Calculated properties

Formula; Symmetry; Case; Theory; Remark; Result
SiBr₂CH₃ adsorbed on the Si-terminated (101̄1) surface of hexagonal MoSi₂; -; -; optB88-vdW//rev-vdW-DF2; "the same calculation in rev-vdW-DF2 missed its lab check; some starts fell apart, so it may be short-lived"; reaction energy of formation from gaseous CH₄, SiH₄, HBr and H₂ -2.32 eV
Ta at the Σ17 (410) symmetric tilt grain boundary ([001] tilt axis) in fcc Cu; -; substituting for Cu 2.2 Å from the boundary plane, one solute atom per 0.79 nm²; r2SCAN; this method missed its lab check; segregation energy relative to a substitutional site in bulk Cu (negative = favorable segregation) -0.23 eV
NH₃* → NH₂* + H* on Ru(0001) with 1.9 Me-amd per nm²; -; 1.59 nm² cell, Me-amd: N,N'-dimethylacetamidinate; r²SCAN+rVV10//rev-vdW-DF2; the same calculation in rev-vdW-DF2 missed its lab check on clean surfaces' barriers; "ETS − EIS, with the adsorbed reactant as initial state 1.30 eV; reverse barrier referenced to the products adsorbed separately 1.39 eV"
clean anatase TiO₂(101) surface; -; ordered monolayer of the carboxylic acid C13H23F3O2 (R-COOH → RCOO* + H*, R = 12,12,12-trifluorododecyl, H* on a surface anion), 3.45 molecules per nm², 2 per cell; rev-vdW-DF2; "this kind of calculation missed its lab check; such changes were mostly too negative"; work function change upon coating (vacuum level shift, no band bending) -0.36 eV
a-GaZnO (Ga:Zn = 2:1); -; "Zn atom (bonded to 4 O; 3.34 Å from the defect) at interstitial H (charge -1; as H on metal; nearest metals Zn at 1.6 Å, Ga at 1.8 Å, Ga at 2.9 Å, Zn at 3.1 Å and Zn at 3.2 Å)"; r2SCAN; "not checked against measurements; a learned potential made the glass; usually not the lowest form at this charge; without the cell's charged background, about 0.2 eV higher per unit of positive charge; with the core hole its sign may differ"; "ΔEB(Zn 1s, initial state) with respect to the pristine-film Zn average -0.38 eV; initial-state contribution to the Zn 1s binding energy shift, referenced to the same atom with no defect present -0.05 eV"
bare GaP(110) surface; -; "etch step *PH + HCl(g) → Cl (on 1 Ga) + *PH-H (HCl splitting its H-Cl bond; once the site has reacted with 1 HCl), 1.25 nm² cell"; r²SCAN+rVV10; not checked against measurements; "ΔE‡ relative to the adsorbed state 0.94 eV; energy of the transition state relative to the isolated reactants 0.08 eV; activation energy of the reverse reaction 0.64 eV"
the reaction Hf(NH)Br3* → Hf(HBr)NBr2* on Hf/N-terminated HfN(100); -; -; harmonic transition-state theory on r²SCAN+rVV10//rev-vdW-DF2; the same calculation in rev-vdW-DF2 missed its lab check on barriers; "log10 of the rate constant of the forward reaction in s⁻¹ at 200 °C -22.7; log10 of the rate constant of the forward reaction in s⁻¹ at 300 °C -16.3; log10 of the rate constant of the forward reaction in s⁻¹ at 400 °C -11.8; log10(k_−1/s⁻¹), reverse step, T = 300 °C 11.4"
interstitial B diffusion along the (131) twin boundary in C54-type TiSi₂; -; with a the shortest axis and c the longest; PBEsol; not checked against measurements; "migration activation energy Ea,m parallel to [101̄] 1.89 eV; in-plane migration barrier perpendicular to [101̄] 1.89 eV; lowest activation energy for migration along the boundary minus that in the bulk 0.14 eV; migration barrier in the easiest direction minus the bulk's, plus the segregation energy -0.16 eV"
monoclinic HfO₂; P2₁/c, No. 14; niobium on the hafnium site paired with a missing oxygen atom, charge -3, spin 1, on the O site with 3 Hf at a mean 2.08 Å, about C1 symmetry, nucleus: O with 3 Hf at 2.04 to 2.24 Å and 1 Nb at 2.23 Å, 2.23 Å from the atom with the most spin; r²SCAN on HSE06 geometries; the ground state is unsure; "¹⁷O CQ -1.25 MHz; spin-up minus spin-down electron count in the atom's Voronoi cell 0.078 electrons"
aqueous cleavage of the Ge-Ge bond of GeH3-GeH3 (a cluster model of germanium) by water (helped by H3PO4); -; 3 further explicit waters, etchant at 1 mol/L, direct path with no adduct; PBE0-D3(BJ)/SMD//B3LYP-D4; this method missed its lab check; "Gibbs energy change ΔG for forming the prereaction complex from the separated reactants at 25 °C 21.5 kJ/mol; G_rel of TS1 (Ge-O formation, Ge-Ge scission, H transfer, T = 25 °C, isolated reactants as zero) 171.3 kJ/mol; free energy at 25 °C of the bond-cleaved intermediate with a new group on the centre, relative to the isolated reactants 165.3 kJ/mol; ΔG(separated reactants → TS2) at 25 °C with 2 H transfers in TS2 164.1 kJ/mol; relative Gibbs energy of the post-reaction complex (25 °C, separated reactants as zero) 45.9 kJ/mol"
Ge(111) surface with each topmost Ge atom bonded to one H atom; -; etch step (*Ge)SiCl3 → *GeCl + SiCl2(g) (SiCl2 leaving), 1.25 nm² cell; r²SCAN+rVV10; "this method missed its lab check on barriers; the products lie above the transition state; the saddle covers only part of the step"; "activation energy Ea 1.99 eV; maximum energy increase from any state to any later state along the reaction path, counting desorption 2.32 eV"
gaseous Al(C5Me5); -; name: (pentamethylcyclopentadienyl)aluminium; binary-encounter-Bethe (BEB) theory on G0W0 levels//ωB97X-D3(BJ); not checked against measurements; position of the maximum in the electron ionisation cross-section 66 eV
GaN; -; molybdenum interstitial, charge +2, spin 1, about Cs symmetry, nucleus: Mo with 6 N at 2.08 to 2.43 Å and 5 Ga at 2.31 to 2.69 Å, part of the defect and with the most spin; DD-PBE0 on HSE06 geometries; -; spin-up minus spin-down electron count in the atom's Voronoi cell 1.445 electrons
zinc-blende InP; F-43m; N on P's site next to interstitial H, charge 0, spin 1/2, about C3v symmetry, nucleus: P with 4 In at 2.55 to 2.56 Å, 6.34 Å from the atom with the most spin, mean of 3 alike; DD-PBE0 on HSE06 geometries; the isotropic part lacks core polarization; "isotropic hfcc a(³¹P) 52.8 MHz; ³¹P dipolar HFC A_dip (A∥ = A_iso + 2A_dip) 5.17 MHz"
Ge–H bond scission by NH₂O⁻(aq) in the SiGe model cluster GeH₂(SiH₃)–H; -; 3 further explicit waters, etchant at 1 mol/L, associative path; ωB97M-V/C-PCM//B3LYP-D4; "this method missed its lab check; ωB97M-V's barriers for Ge and SiGe are far above those from measured etch rates"; "free energy of activation ΔG_act (25 °C, max. rise from reactants or any prior minimum) 118.2 kJ/mol; log10 of the Eyring rate constant per bond (s⁻¹) at 25 °C and 1 M etchant -7.9"
SiH₃SiH₂ on Si-precovered (11.8 nm⁻²), Si-terminated TaSi₂(101̄2); -; 1.53 nm² cell; rev-vdW-DF2; "this method missed its lab check on clean surfaces; the clean surface was searched harder than the layer"; E_ads − E_ads(clean surface), positive if weaker 0.44 eV
a Si vacancy near the interface of nitrided SiO2 on Si(110); -; 8.4 Å into the Si from interface 1, at a site bonded to 4 Si; HSE06; "one site in one model; this method missed its lab check"; "effective correlation energy U_eff at charge state +1 0.16 eV; effective correlation energy U_eff at charge state 0 0.69 eV; effective correlation energy U_eff at charge state -1 0.06 eV"
the aqueous cleavage of the In-O bond of In(OH)2(H2O)-OIn(OH)2(H2O) (a cluster model of In2O3) by water (helped by NH3); -; 3 further explicit waters, etchant at 1 mol/L, hydrolysis; LC-ωPBE-D3(BJ)/SMD//B3LYP-D4; "this method missed its lab check; in ωB97M-V/SMD it lies below a neighboring minimum, so is no barrier from that side; includes the metal's uptake of water; the metal may hold too few waters; forms with a further bridge, which can be much lower, were left out"; G(TS) − ΣG(isolated reactants) for In–O bond cleavage at 25 °C -17.4 kJ/mol
HfSiO4; I41/amd; P on Si's site next to interstitial H, charge -1, spin 1/2, about C1 symmetry, nucleus: Hf with 8 O at 2.09 to 2.33 Å, 3.76 Å from the atom with the most spin; PBEsol on HSE06 geometries; "this charge is never the stable one; the isotropic part lacks core polarization"; "isotropic component of the ¹⁷⁷Hf hyperfine tensor 13.3 MHz; axial part (A∥ − A_iso)/2 of the ¹⁷⁷Hf hyperfine tensor 1.99 MHz"
interstitial H near the interface of Al2O3 on In0.5Ga0.5As(110); -; 6.0 Å into the amorphous Al2O3 from interface 2, the lower (110) face of In0.5Ga0.5As against Al2O3, bonded to 1 O at charge +1, bonded to 2 Al at charge -1; HSE06; "one site in one model; includes a wider rearrangement of the stack; its depth differs with its charge; this method missed its lab check; includes rebonding"; mass-weighted distortion ΔQ (+1/-1) 11.2 amu^½ Å
Ge4SeS3; P-1; C on Ge's site, an ordered alloy, on the 2i site with 2 S + 1 Se neighbours at a mean 2.47 Å, with the pure elements as reservoirs; HSE06; not checked against measurements; "defect formation energy E^f for a mid-gap Fermi level 3.89 eV; stable charge state q at midgap EF 0.00 e; E_f(q = +2, EF = E_VBM) 2.81 eV; E_f(q = +1, EF = E_VBM) 3.12 eV; E_f(q = 0, EF = E_VBM) 3.89 eV; E_f(q = -1, EF = E_VBM) 4.95 eV"
[Cd(C₂H₅O₇P₂)(H₂O)₄]⁻ = [Cd(C₂H₄O₇P₂)(H₂O)₄]²⁻ + H⁺ (aqueous); -; ligand, in any protonation state: 1-hydroxyethane-1,1-diphosphonate; r²SCAN-D4/SMD//B3LYP-D4 with 12 explicit outer waters; "the same calculation in ωB97M-V/SMD missed its lab check; the method's mean absolute error on like measurements is 2.6 log units"; acid ionization constant (pK_a) at 25 °C 7.3
gas-phase dissociative ionization e⁻ + Ru(acac)2(cod) → Ru(acac)(cod) + acac⁺ (rearranged) + 2 e⁻; -; acac: acetylacetonato, cod: 1,5-cyclooctadiene; ωB97M-V//ωB97X-D3(BJ); not checked against measurements; thermochemical reaction threshold ΔE(0 K) 11.28 eV
hydroxylated α-Al2O3(0001), with 15.3 bridging OH per nm²; -; "Si atom (in a molecule with no bond to the surface; bonded to N and 3 C) of intact adsorbed SiMe3(NEt2), coverage 0.73 per nm²"; HSE06 ΔSCF on r²SCAN+rVV10 geometries; its lab check passed, but had no case like this; EB(Si 2p3/2) (adsorbate-free surface E_vac = 0, calibrated to one experimental line) 105.17 eV